First-principles data

a (10-10)-oriented Al3 Cu1 Ni2 Y3 surface in P-62m, #189 (18.1 Å thick film) was studied in PBEsol, where its electronic DOS in a window of about ±0.2 eV centered on the Fermi energy equals 0.742 states/eV per atom.